Simulation summary

GGA-PBEsol run on NiW7 in No. 229 finished: electronic DOS in a window of about ±0.2 eV centered on the Fermi energy = 0.676 states/eV per atom, Hill-averaged shear modulus GH = 131.4 GPa, Young's modulus E in the Hill approximation = 345.0 GPa, C11 = 439.2 GPa, C12 = 241.2 GPa, C44 = 158.8 GPa
r2SCAN meta-GGA run on PdSbSr in No. 194 finished: electronic DOS in a window of about ±0.2 eV centered on the Fermi energy = 0.823 states/eV per atom, Hill-averaged shear modulus GH = 20.94 GPa, Young's modulus E in the Hill approximation = 56.22 GPa, C11 = 113.1 GPa, C12 = 83.60 GPa, C13 = 31.98 GPa
vdW-DF run on CoNb2Ru4W in No. 12 finished: electronic DOS in a window of about ±0.2 eV centered on the Fermi energy = 1.100 states/eV per atom
DFT-LDA run on Au2Rh7 in No. 162 finished: electronic DOS in a window of about ±0.2 eV centered on the Fermi energy = 1.635 states/eV per atom
AM05 run on V3C in Pmmn finished: electronic DOS in a window of about ±0.2 eV centered on the Fermi energy = 0.601 states/eV per atom
r2SCAN meta-GGA run on CrNi3 in No. 47, (001)-plane biaxial strain: +1.5% finished: electronic DOS in a window of about ±0.2 eV centered on the Fermi energy = 1.109 states/eV per atom, ⟨vF⟩ = 2.195 10⁵ m/s, spin polarisation of the electronic states near the Fermi level = 13.16 %, maximum spin magnetic moment on a single atom = 2.529 Bohr magnetons, elastic strain energy = 6.987 meV atom⁻¹, mean biaxial stress (tension positive) = 5.360 GPa
r2SCAN meta-GGA run on AlMo3Nb3Ta in No. 146 finished: electronic DOS in a window of about ±0.2 eV centered on the Fermi energy = 0.579 states/eV per atom
TM run on Na2Hg2CaBi2 in R-3m finished: electronic DOS in a window of about ±0.2 eV centered on the Fermi energy = 0.359 states/eV per atom